Calculated properties

Calculations on monoclinic HfSSe [Pm] with PBE+D3(BJ) yield a hole mass (harmonic mean over directions) of 0.263 m_e. With DFT (PBEsol), we obtain for orthorhombic CoPt₂Ni [Cmmm] (+1% biaxial strain in the (010) plane) a net moment of 0.88 μB/atom. Calculations on cubic ordered Al₀.₇₅In₀.₂₅P [P4̄3m] (-0.5% uniaxial strain along [001]) with DFT (PBEsol) yield an energy relative to the unstrained cell of 0.138 meV/atom and a uniaxial stress, positive in tension of -0.371 GPa. Calculations on monoclinic MnSi₂O₅ [C2/c] (spins ferromagnetic) with PBEsol+U yield a largest spin moment on one atom of 4.639 μB. With PET-MAD-S 1.6 (machine-learned potential), we obtain for orthorhombic ordered In₀.₂₅Ga₀.₂₅Al₀.₅Sb [Amm2] a lowest optical phonon at the zone centre (negative if imaginary) of 33.24 cm⁻¹. Calculations on rhombohedral Cs₂SnBr₃I₃ [R3m] (+1% biaxial strain in the (11-20) plane) with DFT (r2SCAN) yield a volume of 42.7 Å³/atom. Calculations on tetragonal TlBi [P4/mmm] with DFT (PBE) yield a density of states within about 0.4 eV of the Fermi level of 0.538 states/eV per atom. With PET-MAD-S 1.6 (machine-learned potential), we obtain for trigonal Ga₂AlNAs₂ [P3m1] a lowest optical phonon at the zone centre (negative if imaginary) of 59.17 cm⁻¹. Calculations on orthorhombic SrZrO₃ [Imma] with HSE06@PBE yield a calculated band gap of 5.44 eV. With PBE+rVV10L, we obtain for tetragonal Sr₂TiN₂Br₂ [I4/mmm] (at 15 GPa) (remark: doubtful: the gap is so narrow that the bands may be crossed or inverted) a calculated band gap of 0.14 eV. With DFT (PBE), we obtain for orthorhombic WHfSi₂ [Pmc2₁] an energy of formation of -0.31 eV/atom. Calculations on trigonal ordered WZrS₁.₅Se₂.₅ [P3m1] with PBE+D3(BJ) yield a density of states within about 0.4 eV of the Fermi level of 0.222 states/eV per atom.